DFT results

| crystal | case | method | remark | result |
|---|---|---|---|---|
| amorphous In-Ga-Zn oxide (In:Ga:Zn = 4:2:3) | O atom (bonded to 3 In and 1 Zn; 3.06 Å from the defect) at an O vacancy with one H 2.2 Å away (charge -1; as H on metal; the missing O was bonded to 2 In and 2 Ga; the metals nearest to the vacant site are In at 1.5 Å, Zn at 1.7 Å, In at 2.3 Å, Ga at 2.8 Å and Ga at 3.7 Å) | DFT-r2SCAN | not checked against measurements; a learned potential made the glass; metals trap two of the electrons, and in HSE06 such forms are almost never as stable as charge +1; without the cell's charged background, about 0.2 eV higher per unit of positive charge; with the core hole its sign may differ | initial-state ΔBE(O 1s) vs. the O mean in the defect-free film 0.05 eV; O 1s binding energy shift in the initial-state approximation, relative to the same atom without the defect 0.09 eV |
| WOF$_4$ + Ga(CH$_3$)$_3$ → WO(CH$_3$)F$_3$ + Ga(CH$_3$)$_2$F (gas-phase ligand exchange) | - | ωB97X-D3(BJ) | - | length of the reacting W–F bond in the first reactant 1.85 Å; MBO of the reacting W–F bond in reactant 1 1.02; first reactant's Hirshfeld charge on tungsten 1.01 e; reacting Ga-C bond distance in reactant 2 1.97 Å; Mayer bond order of the reacting Ga-C bond in the second reactant 1.03; q(Ga) (Hirshfeld, second reactant) 0.52 e |
| initially bare NiSi(010), in the setting Pnma, whose b is the shortest axis, after adsorbing 3.5 N per nm² | removal of one surface atom as Ni(g), 1.13 nm² cell | RPBE//r2SCAN+rVV10 | not checked against measurements; a rebuilt layer, which a real surface needn't reach; an upper bound; the starting surface has a lower form | removal energy of the most easily removed site found, with surface species providing any ligands 5.48 eV |
| an O vacancy in amorphous In-Ga-Zn oxide (In:Ga:Zn = 3:1:1) | mean over 3 sites with 4 In around the O site, Fermi level at the conduction band minimum, against ½O2 | DFT-HSE06 | a learned potential made the glass; not checked against measurements | formation energy of the defect in the +2 charge state 2.79 eV |